[DFT (r2SCAN)] RuCuAl4 in C2/m, monoclinic: formation energy = -0.41 eV/atom
[DFT-PBEsol] KCd2Hg2P3 in R-3m: formation energy = -0.10 eV/atom
[DFT (r2SCAN)] Cd6S2SeTe3 in P3m1, trigonal: formation energy = -0.63 eV/atom
[WC] Pt5CuP in P4/mmm, tetragonal (remark: doubtful: it includes the strain energy of another functional's geometry): formation energy = -0.25 eV/atom
[OFR2] ordered InSbSe1.5Te1.5 in Imm2, orthorhombic (remark: doubtful: it includes the strain energy of another functional's geometry): formation energy = -0.14 eV/atom
[DFT (r2SCAN)] BaAgLiSe2 in Cmme, orthorhombic: formation energy = -1.31 eV/atom
[DFT-PBEsol] IrNi7 in Fm-3m, cubic: formation energy = 0.02 eV/atom
[DFT (r2SCAN)] V3Mn3Sb2 in R32, rhombohedral (remark: doubtful: a missing or small moment may come from starting with too little spin, or none): formation energy = 0.11 eV/atom